Calculated properties

| formula | system | method | remark | dTS(H–C), reacting atoms [Å] | dTS(Ru–O), reacting atoms [Å] | dTS(O–H), reacting atoms [Å] | dTS(Ru–C), reacting atoms [Å] |
|---|---|---|---|---|---|---|---|
| non-crystalline SiO2 with 4.1 surface OH groups per square nanometer | reaction O-H* + Ru(chd)(CO)3 → O-Ru(CO)3(chd·H)* (Ru(chd)(CO)3 = tricarbonyl(1,3-cyclohexadiene)ruthenium) at a full inhibitor layer of bis(dimethylamino)dimethylsilane (bound by SiMe2(NMe2)2 + H* → SiC4H12N* + C2H7N; 2.1 per nm²), less one molecule per cell,, lateral cell area: 1.45 nm² | r²SCAN+rVV10 | an unconfirmed saddle; one patch of a glass that a learned potential made; the reference layer relaxed to a lower form; the slab has a lower form | 1.43 | 2.16 | 1.17 | 3.49 |